| Crystal | Symmetry | System | Theory | Remark | Theoretical band gap [eV] |
|---|---|---|---|---|---|
| Ga₃Ru₇ | C2/m | - | LDA | - | 0.00 |
| Ba3Sr3Ir3Al2Ga | Cm | +1.6% uniaxial strain along [010], other dimensions held | HSE | - | 0.00 |
| C5H4As2O3Se2 | P-1 | at 2 GPa | vdW-DF3-opt1 | - | 1.09 |
| Al₂O₆PbZr | R32 | - | PBE0-1/3 | - | 4.60 |
| ordered Hf₀.₅Zr₀.₅Se₃ | Pm | - | r2SCAN+D3(BJ) | - | 0.57 |
| CaF₆Li₂Mg | R3 | - | DD-RSH-CAM | - | 14.14 |
| Ag₃CdTi₄Zr₄ | I4mm | - | HSE | - | 0.00 |
| Be₂Hg₃Se₄Te | Imm2 | - | HSE | - | 0.60 |
| ordered Sc₂Te₀.₇₅Se₂.₂₅ | C2 | +4.5% biaxial strain in the (010) plane | HSE | - | 1.27 |
| AlBaGa₂Zn | Imm2 | - | r2SCAN+SOC | - | 0.00 |
| Au₆GaPd | I4/mmm | - | HISS+SOC | - | 0.00 |
| Ba3Fe3Si2TaO14 | P321 | spins parallel | HSE | - | 3.74 |
| SSeTi | P4̄m2 | - | GGA-PBEsol | - | 0.00 |
| CaGaIrTi | F4̄3m | - | r2SCAN0 | - | 2.07 |
| Fe₇Pd | I4/mmm | - | WC | - | 0.00 |
| ordered WSe₁.₆Te₀.₄ | P3m1 | - | LDA | - | 0.00 |
| Hf₃Nb₂Se₉Te | P3m1 | - | HSE | - | 0.00 |
| tetragonal double perovskite O₆Sr₂WZn | - | - | rSCAN | - | 3.26 |
| SrInGaO4 | Imma | - | HSE | - | 3.36 |
| PbSeSnTe | Pmm2 | -0.5% uniaxial strain along [100] | CAM-B3LYP | doubtful | 2.78 |
| Fe₅Sc₄Zr | P4/mmm | at 6 GPa | optB88-vdW | - | 0.00 |
| Hf₂PtS₆ | C2/m | at 6 GPa | optB86b-vdW | - | 0.65 |
| NbNiTa | Fmmm | - | PBEsol+DMFT | - | 0.00 |
| Mg2Sc2Li | I4/mmm | +3% biaxial strain in the (100) plane | MVS | - | 0.00 |